| compound | symmetry | system | theory | remark | result |
|---|---|---|---|---|---|
| bare monoclinic HfO2(-111) | - | surface Hf atom (bonded to 6 O, and to C of the adsorbate; 0.9 Å below the adsorbate-free surface's top heavy atom) beside intact adsorbed AlMe2(OiPr), coverage 0.76 per nm² | r2SCAN on r2SCAN+rVV10 geometries | - | Bader charge of Hf (ground state) 2.64 e; Bader charge of Hf (with the core hole, counting its charge) 2.75 e |
| amorphous ternary oxide containing gallium and zinc in a mole ratio of 2 to 1 | - | Ga atom (bonded to 4 O; 3.99 Å from the defect) at interstitial H (charge -1; as H on metal; nearest metals Ga at 1.6 Å, Zn at 1.8 Å, Ga at 3.0 Å, Ga at 3.1 Å and Ga at 3.2 Å) | DFT (r2SCAN) | not checked against measurements; a learned potential made the glass; usually not the lowest form at this charge; includes a lasting rearrangement of the glass; without the cell's charged background, about 0.2 eV higher per unit of positive charge; with the core hole its sign may differ | initial-state Ga 1s binding-energy shift (relative to its element's mean in the defect-free film) 0.16 eV; initial-state Ga 1s binding-energy shift (relative to the same atom without the defect) 0.07 eV |
| oxygen vacancy near the a-HfO2/a-In2O3 interface | - | at a depth of 5.4 Å in amorphous HfO2 from interface 1, 2-fold coordinated by Hf, EF = E_VBM of a-In2O3, relative to molecular O2 | hybrid DFT (HSE06) | one site in one model; a nearby site is lower; a lower state of another sort isn't counted; not converged with the cell's size; a lower structure may be missing; not checked against measurements | formation energy (charge +2) -0.66 eV |
| quartz (SiO2) | P3_221 | gallium–arsenic complex (Ga_Si–As_Si), charge +1, spin 1/2, about C1 symmetry, nucleus: O with 2 Si at 1.59 to 1.64 Å, 2.54 Å from the atom with the most spin | DD-PBE0 on HSE06 geometries | HSE06, which gave the structure, may spread the hole too far | isotropic ¹⁷O hyperfine coupling a -3.66 MHz; axial ¹⁷O hyperfine coupling b (A∥ = a + 2b) -7.36 MHz; quadrupole coupling eQVzz/h of ¹⁷O -5.36 MHz; net spin on the atom (in its Voronoi cell) 0.036 electrons |
| Mo(CH2CHCHCH2)3* dissociation to Mo(CH2CHCHCH2)2* + CH2CHCHCH2* on CH2CHCHCH2-precovered Mo(110) (1.7 CH2CHCHCH2 nm⁻²) | - | supercell area of 1.75 nm² | harmonic transition-state theory on r2SCAN+rVV10//rev-vdW-DF2 | the same calculation in rev-vdW-DF2 missed its lab check on clean surfaces' barriers; the barrier may be far too high, as the path may not begin at the reactant's lowest pose; a lower path, on which other bonds change too, may exist; any barrier to entering the layer is left out; only an estimate, as no saddle converged; may be too fast, as any rise to the separated fragments isn't counted | log10 of the reaction probability per collision from the gas (300 °C, if the layer doesn't block it) 0.0 |
| the aqueous cleavage of the B-N bond of B(NH2)(OH)-NHB(NH2)2 (a cluster model of boron nitride) by water (helped by H3PO4) | - | 3 further explicit waters, etchant at 1 mol/L, associative path | LC-ωPBE-D3(BJ)/SMD//B3LYP-D4 | this method missed its lab check; the change with temperature is unreliable; probably overstates the barrier, as another protonated group would leave first | log10 of the Eyring rate per bond in s⁻¹ (80 °C, 1 mol/L of etchant) 6.5; log10 of the Eyring rate per bond in s⁻¹ (160 °C, 1 mol/L of etchant) 5.5 |
| amorphous In-Ga-Zn-O (In:Ga:Zn = 1:4:1) | - | O atom (bonded to 2 Ga and 1 Zn; 3.71 Å from the defect) at an O vacancy holding two H (charge +2; as one H on metal and a hydroxyl; the missing O was bonded to 1 In, 1 Ga and 1 Zn; nearest metals Ga at 2.0 Å, In at 2.2 Å, Zn at 2.2 Å, Ga at 3.2 Å and Ga at 3.8 Å) | DFT (r2SCAN) | not checked against measurements; a learned potential made the glass; without the cell's charged background, about 0.2 eV higher per unit of positive charge; with the core hole its sign may differ | initial-state O 1s binding-energy shift (relative to its element's mean in the defect-free film) 0.34 eV; initial-state O 1s binding-energy shift (relative to the same atom without the defect) 0.00 eV |
| cubic BN | F-43m | vacancy–carbon complex (V_B–C_B), charge 0, spin 1, about Cs symmetry, nucleus: B with 4 N at 1.52 to 1.59 Å, 1.52 Å from the atom with the most spin, mean of 2 alike | r2SCAN on HSE06 geometries | in a test radical the isotropic part was over 25% off the all-electron value | isotropic ¹¹B hyperfine coupling a -8.55 MHz; axial ¹¹B hyperfine coupling b (A∥ = a + 2b) 1.35 MHz |
| gaseous GaCl2(NEtMe) | - | name: dichloro(ethylmethylamido)gallium | binary-encounter-Bethe (BEB) theory on G0W0 levels//ωB97X-D3(BJ) | not checked against measurements | total electron-impact ionization cross section at 10 eV 0.131 Å²; total electron-impact ionization cross section at 12 eV 0.477 Å²; total electron-impact ionization cross section at 15 eV 2.64 Å²; total electron-impact ionization cross section at 20 eV 7.33 Å²; total electron-impact ionization cross section at 30 eV 13.9 Å²; total electron-impact ionization cross section at 50 eV 19.1 Å² |
| clean (0001) surface of cobalt | - | Cl atom (bonded to 3 Co of the surface; one of 2 alike) of the adsorbed product of the step SiH2Cl* → SiH2* + Cl* (earlier: SiH2Cl2 dissociates at its bond to Cl), θ = 1.19 nm⁻² | RPBE ΔSCF on r2SCAN+rVV10 geometries | its lab check passed, but had no case like this; the product may have lower forms | core-level Cl 2p3/2 binding energy (from the Fermi level, calibrated to one measured line) 198.65 eV |
| the gas-phase dissociation SbCl2(NHtBu) → SbCl(NHtBu) + Cl | - | - | r2SCAN-D4//ωB97X-D3(BJ) | not checked against measurements | bond dissociation energy at 0 K 3.52 eV |
| (111) face of bare nickel | - | ordered monolayer of the alcohol C8H18O (R-OH → RO* + ½ H2, R = octyl) | BEEF-vdW on rev-vdW-DF2 geometries | not checked against measurements; a small difference, which magnifies errors | reaction energy per added molecule (on going from 3.85 to 4.81 per nm², negative if favourable) -0.7 eV; reaction energy per added molecule (on going from 4.81 to 5.50 per nm², negative if favourable) 1.0 eV |
| amorphous In-Ga-Zn oxide (In:Ga:Zn = 4:1:1) | - | O atom (neighbours Zn at 1.97 Å (which has 5 O), Ga at 1.97 Å (4 O), In at 2.19 Å (3 O), In at 2.22 Å (6 O); 3.6 Å from the defect) at an O vacancy (charge 0; the missing O was bonded to 3 In; nearest metals In at 1.5 Å, In at 2.3 Å, In at 2.8 Å, In at 3.8 Å and In at 3.9 Å) | r2SCAN ΔSCF | not checked against measurements; a learned potential made the glass; includes a lasting rearrangement of the glass | core-level O 1s binding-energy shift (relative to its element's mean in the defect-free film) 0.00 eV |
| CoCl2(s) | R-3m | etch reaction CoCl2(s) + N2H4(g) → CoCl2(N2H4)(g) | r2SCAN+rVV10 | - | overall reaction energy per atom removed 0.97 eV |
| zinc-blende SiGe | F-43m | gallium–gallium complex (Ga_Si–Ga_Si), an ordered alloy, charge -1, spin 1/2, about C2v symmetry, nucleus: Si with 4 Ge at 2.39 to 2.41 Å, 4.58 Å from the atom with the most spin, mean of 4 alike | hybrid DFT (HSE06) | the cell is far too small for this state; the isotropic part lacks core polarization | isotropic ²⁹Si hyperfine coupling a 3.20 MHz; axial ²⁹Si hyperfine coupling b (A∥ = a + 2b) -0.86 MHz |
| amorphous ternary oxide containing indium and zinc in a mole ratio of 5 to 1 | - | O atom (neighbours In at 2.14 Å (which has 6 O), In at 2.17 Å (5 O), In at 2.20 Å (6 O), In at 2.46 Å (6 O); 3.7 Å from the defect) at an O vacancy holding one H (charge -1; as H on metal; the missing O was bonded to 3 In; nearest metals In at 1.7 Å, In at 2.0 Å, In at 2.3 Å, In at 2.9 Å and Zn at 3.4 Å) | r2SCAN ΔSCF | not checked against measurements; a learned potential made the glass; the structure isn't a minimum in HSE06; it may ionize in a larger cell; metals trap two of the electrons, and in HSE06 such forms are almost never as stable as charge +1; without the cell's charged background, about 0.2 eV higher per unit of positive charge | core-level O 1s binding-energy shift (relative to its element's mean in the defect-free film) -0.41 eV |